CoPd2Ni3 (Amm2) | EAM (force field) (remark: without LO-TO splitting) | highest-frequency Γ mode without LO–TO splitting 268 cm-1
InAl2PAs2 (Cm) | SevenNet-0+D3(BJ) (machine-learned potential) (remark: without LO-TO splitting) | highest-frequency Γ mode without LO–TO splitting 400 cm-1
ruthenium nickel germanide (RuNiGe2) (P2_1, No. 4) | GGA-PBE (remark: without LO-TO splitting) | highest-frequency Γ mode without LO–TO splitting 280 cm-1
Ga2Al2As3Sb (R3m) | PET-OMat-S (machine-learned potential) (remark: without LO-TO splitting) | highest-frequency Γ mode without LO–TO splitting 355 cm-1